Calculated properties

Within r2SCAN+rVV10, a surface Si atom (bonded to 3 N, and to F of the adsorbate; 0.4 Å below the adsorbate-free surface's top heavy atom; one of 2 alike) beside intact adsorbed SiF4 on beta-Si3N4 (0001) (clean surface) (adsorption density 0.67 nm⁻²) (remark: the surface is metastable, as it has a lower form; partly dissociated, with a bond stretched by over 18%; at best metastable, as a reacted form is lower) is found to have a shortest Si–N bond length of 1.60 Å, a longest Si–N bond of 1.85 Å and a length of the Si-F bond to the adsorbed species of 1.77 Å.

Os migration by the vacancy mechanism in RuTi [Pm-3m] (on Ti's site, paired with a vacancy of Ti) was studied in optB86b-vdW on r2SCAN geometries (remark: the same calculation in r2SCAN missed its lab check; may not be converged with the cell's size; an upper bound), where its activation energy of diffusion at a fixed vacancy concentration equals 2.71 eV.

Within LAK on r2SCAN geometries, Mg-substituted SiGe (F-43m, Ge-site dopant fraction 6.25%, dopant concentration 1.5×10²¹ cm⁻³) (long-range-ordered alloy, regularly spaced neutral dopants, constrained to the pristine r2SCAN cell, no SO coupling) (remark: not checked against measurements) is found to have a Fermi level position below the valence band maximum of the undoped host at the same hole concentration with a jellium background of 0.655 eV.

The aluminum-carbon pair (Al(Zr)–C(O)) in m-ZrO2 (charge +2, spin 1/2, on the O site with 3 Zr at a mean 2.09 Å, about C1 symmetry, nucleus: Al with 4 O at 1.81 to 1.94 Å and 1 C at 1.94 Å, part of the defect, 1.94 Å from the atom with the most spin) was studied in PBEsol on HSE06 geometries, where its aluminum-27 nuclear quadrupole coupling eQV_zz/h equals -7.99 MHz and its integrated spin magnetization in the atom's Voronoi volume equals 0.033 electrons.

An O atom (bonded to 4 Zn; 3.89 Å from the defect) at interstitial H (charge -1; as H on metal; nearest metals Zn at 1.7 Å, Zn at 1.7 Å, Ga at 2.9 Å, Zn at 3.2 Å and Zn at 3.2 Å) in a-Ga-Zn-O (cation ratio Ga:Zn = 1:5) was studied in r2SCAN (remark: not checked against measurements; a learned potential made the glass; usually not the lowest form at this charge; without the cell's charged background, about 0.2 eV higher per unit of positive charge; with the core hole its sign may differ), where its O 1s binding energy shift in the initial-state approximation, relative to the O mean in the pristine film equals -0.26 eV and its O 1s binding energy shift in the initial-state approximation, relative to the same atom without the defect equals -0.12 eV.

Within r2SCAN on HSE06 geometries, the silicon-oxygen pair (Si(Hf)–O(i)) in polar orthorhombic HfO2 [Pca2_1] (charge -1, spin 1/2, about C1 symmetry, nucleus: O with 1 O at 1.98 Å and 3 Hf at 2.03 to 2.19 Å, 1.98 Å from the atom with the most spin) (remark: this charge is never the stable one; the electron may be partly the host's own; in a test radical the isotropic part was over 25% off the all-electron value) is found to have an isotropic part of the ¹⁷O hyperfine tensor of -84.6 MHz and an anisotropic ¹⁷O hyperfine coupling constant b (A∥ = a + 2b) of -74.2 MHz.

H interstitial in amorphous In-Zn-O (In:Zn = 1:2) (Δμ = 0 relative to ½H2, EF = CBM, sample 3 with 156 atoms) was studied in r2SCAN (remark: a learned potential made the glass; the activation energy is too high, to judge by measurements), where its sum of the lowest formation energy and the long-range migration barrier, charge +1 equals -0.27 eV.

Within harmonic transition-state theory on RPBE//rev-vdW-DF2, the reaction Rh(acac)(cod)* → Rh(CH3C(O)CHC(CH2)O)(cod)* + H* on Rh(211) precovered with 11.2 H per nm² (1.78 nm² cell, acac: acetylacetonate, cod: 1,5-cyclooctadiene) (remark: may be too fast, as any rise to the separated fragments isn't counted; the reactant is unbound in this method, so this means little) is found to have a 200 °C forward rate constant, log10(k/s⁻¹) of 10.6, a 300 °C forward rate constant, log10(k/s⁻¹) of 11.0 and a 400 °C forward rate constant, log10(k/s⁻¹) of 11.2.

cleavage of the ring–SiH3 bond in cyclo[CH(SiH3)CHCHCHCH]*, giving (Cp)* and SiH3*, on the (110) face of the tetragonal phase of MoSi2 terminated by Mo/Si was studied in harmonic transition-state theory on RPBE//rev-vdW-DF2 (remark: the barrier may be far too high, as the path may not begin at the reactant's lowest pose), where its 200 °C forward rate constant, log10(k/s⁻¹) equals 2.3, its 300 °C forward rate constant, log10(k/s⁻¹) equals 4.3, its 400 °C forward rate constant, log10(k/s⁻¹) equals 5.7, its log10 of the backward rate constant in site⁻¹ s⁻¹ at 300 °C and unit coverages equals 5.7 and its log10 of the probability of reaction per surface impingement from the gas at 300 °C equals -8.9.

Within DD-RSH-CAM, silver replacing aluminum in Al3 N4 Y1 [Cm] (ordered-alloy cell, site 2a, N coordination number 4, mean interatomic distance to these N atoms 1.96 Å) is found to have an emission FWHM at 300 K for electron capture in charge state -1 of 0.50 eV.

The lithium-zinc pair (Li(Ga)–Zn(Ga)) in wurtzite GaN (ground-state structure at each charge state q) was studied in DD-r2SCAN (remark: the pair may not be bound; its two charges lie on unlike sites or axes; not checked against measurements), where its (−1/−2) thermodynamic transition level above the valence band edge equals 1.33 eV, its shift per unit pressure of the (-1/-2) defect level measured from the valence band edge, ET − EV equals -4 meV/GPa and its pressure dependence of the (-1/-2) level depth below EC, d(EC − ET)/dP equals 42 meV/GPa.

Within r2SCAN-D4//ωB97X-D3(BJ), gaseous Nb(iPr)F4 (name: tetrafluoro(isopropyl)niobium) (remark: not checked against measurements) is found to have a vertical ionization energy of 9.83 eV, an adiabatic ionisation energy of 8.70 eV, a vertical electron affinity (VEA) of 0.74 eV, an adiabatic electron affinity (EA_a) of 1.32 eV and a vertical detachment energy of the anion of 1.76 eV.

a bilayer of PtSSe (S-Pt-Se from the bottom) on HfS2 in AbC AbC stacking (sites lettered from the bottom, anions in capitals, strained to a common lattice) was studied in rev-vdW-DF2 with spin-orbit coupling (remark: not checked against measurements), where its VBM relative to the vacuum level above (at 0.28 of the way from Γ to K) equals -5.459 eV, its fraction of the VBM state localized on layer 1 from the bottom equals 17 %, its fraction of the VBM state localized on layer 2 from the bottom equals 83 %, its M-point conduction-band minimum (CBM) measured from the upper-surface vacuum level equals -4.794 eV, its CBM weight on layer 1 from the bottom equals 99 % and its CBM weight on layer 2 from the bottom equals 1 %.

An O atom (bonded to 2 Ga and 1 Zn at 1.85 to 1.92 Å) in a-Ga-Zn-O (cation ratio Ga:Zn = 5:1) (pristine structure from quench run 4) was studied in LAK on r2SCAN geometries (remark: such values missed their lab check; a learned potential made the glass), where its C_Q (e²qQ/h) of ¹⁷O equals 4.24 MHz.

adsorbed CF2 on bare Cu(110) (adsorbed without dissociation, 0.93/nm²) was studied in vdW-DF2, where its shortest C_ads–Cu_surf bond distance equals 2.04 Å.

Within r2SCAN, Ru1 Si1 [Pm-3m] (hydrostatic tensile loading) is found to have a stored elastic energy at 0.8% mean normal strain of 5.9 meV atom⁻¹, a stored elastic energy at 2% mean normal strain of 35.6 meV atom⁻¹ and a stored elastic energy at 4% mean normal strain of 132.8 meV atom⁻¹.

Al-doped polar orthorhombic ZrO2 (Pca2₁) with Al on 12.5% of cation sites and charge-compensating vacancies on 3.12% of O sites ((001) layer biaxially strained by +2%, one Zr28Al4O62 quasirandom cell, no configurational averaging) was studied in PBEsol (remark: not checked against measurements; the polar phase is strongly distorted; a more distorted form of the stress-free polar phase is lower; linear only in small fields), where its one third of the trace of the static dielectric tensor at fixed strain equals 32.2, its clamped out-of-plane dielectric constant of the film (static) equals 40.1, its low-frequency dielectric constant along [100], the long axis, at constant strain equals 23.7, its static dielectric constant along b at fixed strain equals 32.9 and its static k value along the polar c axis at fixed strain equals 40.1.

Molybdenum replacing titanium in rutile (TiO2) (charge 0, spin 1, about C2h symmetry, nucleus: Ti with 6 O at 1.89 to 2.00 Å, 2.97 Å from the atom with the most spin, mean of 2 alike) was studied in r2SCAN on HSE06 geometries (remark: hardly checked against measurements for such a metal; in a test radical the isotropic part was over 25% off the all-electron value), where its ⁴⁷Ti isotropic hyperfine coupling constant equals -3.32 MHz and its A_dip(⁴⁷Ti) (A∥ = A_iso + 2A_dip) equals 0.08 MHz.

A Zn atom (bonded to 4 O; 3.89 Å from the defect) at interstitial H (charge -1; as H on metal; nearest metals Zn at 1.6 Å, Zn at 1.7 Å, In at 3.0 Å, Zn at 3.0 Å and In at 3.1 Å) in a-In-Zn-O (cation ratio In:Zn = 1:3) was studied in LAK on r2SCAN geometries (remark: such values missed their lab check; a learned potential made the glass; the structure isn't a minimum in HSE06; usually not the lowest form at this charge), where its QCC C_Q for Zn-67 equals -17.7 MHz.

An ordered monolayer of the carboxylic acid C12H24O3 (R-COOH → RCOO* + ½ H2, R = 11-hydroxyundecyl) on bare (100)-oriented TiN surface was studied in rev-vdW-DF2 (remark: not checked against measurements; a small difference, which magnifies errors), where its ΔE per added molecule (3.20 → 3.74 molecules/nm², ΔE < 0 favorable) equals -3.4 eV and its ΔE per added molecule (3.74 → 4.48 molecules/nm², ΔE < 0 favorable) equals -3.4 eV.

Within DD-r2SCAN, Mg on Al's site next to N on O's site in rhombohedral LaAlO3 [R-3c] (in its lowest form at each charge) (remark: not checked against measurements) is found to have a (+4/+3) thermodynamic transition level above the valence band edge of 0.37 eV.

Within optB88-vdW//rev-vdW-DF2, the reaction Ru(C6H6)(chd)* → Ru(cyclo[CCHCHCHCHCH])(chd)* + H* on Al-terminated RuAl(100) precovered with 1.9 CH3CH(CH2)CH3 per nm² (1.61 nm² cell, chd: 1,3-cyclohexadiene) (remark: the same calculation in rev-vdW-DF2 missed its lab check on clean surfaces' barriers; the barrier may be too low, as DFT didn't follow the whole path; any barrier to entering the layer is left out) is found to have a transition-state level on the energy profile, with the gas-phase reactant as zero of -0.48 eV.

Zr–O bond cleavage in Zr(OH)3-OZr(OH)3 (a cluster model of ZrO2) by F⁻ in aqueous solution (2 extra explicit H2O, [etchant] = 1 M, incoming ligand coordinates to the metal first) was studied in PBE0-D3(BJ)/SMD//B3LYP-D4 (remark: this method missed its lab check; the change with temperature is unreliable; the metal has fewer neighbors than in many solids, so may react far more easily than its film; the metal may hold too few waters; ωB97M-V's barriers on metals are below measured ones; forms with a further bridge, which can be much lower, were left out), where its log10 of the Eyring rate constant per bond (s⁻¹) at 80 °C and 1 M etchant equals 5.9.

Gold replacing aluminum in corundum (Al2O3) (charge +1, spin 1/2, about C1 symmetry, nucleus: Al with 6 O at 1.82 to 2.02 Å, 2.86 Å from the atom with the most spin) was studied in r2SCAN on HSE06 geometries (remark: the isotropic part lacks core polarization), where its ²⁷Al isotropic hyperfine coupling constant equals -6.70 MHz and its ²⁷Al dipolar hyperfine coupling b (A∥ = a_iso + 2b) equals 0.45 MHz.

Within ωB97M-V/C-PCM//B3LYP-D4, hydrolysis of the Si–N bond in the silicon nitride cluster model SiF3-N(SiH3)2 by water in aqueous solution (in neat water with 4 additional explicit waters, associative route) (remark: this method missed its lab check) is found to have a Gibbs free energy of the reactant complex relative to the separated reactants at 25 °C of 34.0 kJ/mol, a G_rel of the 1st intermediate (adduct, T = 25 °C, referenced to separated reactants) of 18.3 kJ/mol, a ΔG‡(TS2, H transfer) measured from the separated reactants at 25 °C of 22.4 kJ/mol, a Gibbs free energy of the second intermediate (adduct) relative to the separated reactants at 25 °C of 19.8 kJ/mol, a Gibbs free energy of TS3 (H transfer) relative to the separated reactants at 25 °C of 41.7 kJ/mol and a Gibbs energy ΔG at 25 °C of the third intermediate (an adduct) referenced to infinitely separated reactants of 13.1 kJ/mol.

An In atom (neighbours O at 2.07, 2.17, 2.23, 2.41 and 2.45 Å; H at 1.78 Å; nearest metal Zn at 2.98 Å; 1.78 Å from the defect) at interstitial H (charge -1; as H on metal; nearest metals In at 1.8 Å, Zn at 2.7 Å, In at 2.8 Å, Zn at 2.9 Å and Zn at 2.9 Å) in a-In-Zn-O (cation ratio In:Zn = 1:5) was studied in r2SCAN ΔSCF (remark: not checked against measurements; a learned potential made the glass; usually not the lowest form at this charge; includes a lasting rearrangement of the glass; without the cell's charged background, about 0.2 eV higher per unit of positive charge), where its In 3d core-level binding energy shift relative to the In average in the defect-free film equals -0.12 eV.

the reactant complex of the gas-phase oxidative addition IrCp(CO) + HBr → IrHCpBr(CO) (triplet) was studied in ωB97X-D3(BJ), where its scissile Br–H bond distance equals 1.68 Å, its Mayer bond order of the reaction's scissile Br–H bond equals 0.50, its Ir–Br distance (bond formed in the reaction) equals 3.30 Å, its Ir-Br MBO (bond formed on reaction) equals 0.18, its Ir–H distance (bond formed in the reaction) equals 1.75 Å and its Ir-H MBO (bond formed on reaction) equals 0.46.

Within ωB97M-V/SMD//B3LYP-D4 with no outer waters, aqueous [ScBr(H2O)5]²⁺ (octahedral, singlet) is found to have an E_HOMO of -10.120 eV, an orbital energy of the possibly diffuse LUMO of 0.271 eV, a continuum solvation free energy ΔG_solv of -967.6 kJ/mol and a dipole moment about the center of mass of 20.02 D.

The reaction B-O + CH3OH → B-OCH3 + H-O of one molecule with one B-O bond in BPSG (Si28B6P4O75 model, Si:B:P = 14:3:2) (at one 1.38 Å bond picked for a low transition state, with the attacked B bonded to 3 O, and the leaving O to 1 B and 1 Si at an angle of 127° to the bond, before the molecule comes) was studied in r2SCAN+rVV10 (remark: the glass is a bond-switching model), where its Bader charge on the attacked B atom equals 2.41 e and its net Bader charge on the departing O equals -1.63 e.

An interstitial iridium atom in 4H-SiC [P6_3mc] (4H polytype, charge +2, spin 1/2, about Cs symmetry, nucleus: Si with 4 C at 1.86 to 1.88 Å, 4.03 Å from the atom with the most spin) was studied in DD-PBE0 on HSE06 geometries (remark: this charge is never the stable one; sensitive to the k-mesh), where its integrated spin magnetization in the atom's Voronoi volume equals 0.038 electrons.

the gas-phase protolysis MoO2(acac)2 + HI → MoO2(acac)I + Hacac (Hacac: acetylacetone (enol), acac: acetylacetonate) was studied in ωB97X-D3(BJ), where its Mo–I internuclear separation for the new bond in the first-listed product equals 2.65 Å, its first-product Mayer bond order for the newly created Mo–I bond equals 1.09, its first product's Hirshfeld charge on molybdenum equals 0.87 e, its r(H–O) for the bond formed in the second product equals 1.01 Å and its Mayer bond order (MBO) of the newly formed H–O bond in the second product equals 0.86.

the gas-phase silylation TaI5 + Si2H6 → Ta(SiH3)I4 + SiH3I was studied in ωB97M-V//ωB97X-D3(BJ) (remark: not checked against measurements), where its ΔG of reaction at 100 °C and 1 bar equals 9.0 kJ/mol, its ΔG of reaction at 200 °C and 1 bar equals 7.9 kJ/mol, its ΔG of reaction at 300 °C and 1 bar equals 6.8 kJ/mol and its ΔG of reaction at 400 °C and 1 bar equals 5.8 kJ/mol.